First-principles data

At the PBEsol level, the (100) GeHgSe surface (P2₁/m, No. 11) (slab thickness = 7.9 Å) shows an average nearest-neighbor distance of 2.694 Å, a slab thickness between the outermost nuclei of 6.602 Å and a minimum nearest-neighbour distance of 2.586 Å.